Calculated properties

Calculations on WAlN2 (space group P3m1) (+2.4% biaxial strain in the (0001) plane) with PET-OMAD-S (machine-learned potential) yield a strain energy of 19.71 meV atom⁻¹ and an average in-plane normal stress (+ tensile, − compressive) of 10.95 GPa.
Calculations on TlNaCl3 (space group Fm-3m) with GGA-PBE yield a calculated smallest direct gap of 1.456 eV.